Q: What does r2SCAN, initial state alone give for magnesium gallate [No. 74] (element: O)?
A: The site-averaged O 1s BE (initial-state approximation) is 526.40 eV and the range of initial-state O 1s binding energies across sites is 1.15 eV.

Task: estimate the r2SCAN, initial state alone result for La3Sc5O12 [Pm] (element: O).
Answer: site-averaged O 1s BE (initial-state approximation) 526.04 eV and range of initial-state O 1s binding energies across sites 0.30 eV

Q: What does r2SCAN, initial state alone give for Ba2 Ca1 O6 [No. 15] (element: O)?
A: The site-averaged O 1s BE (initial-state approximation) is 528.71 eV and the range of initial-state O 1s binding energies across sites is 0.56 eV.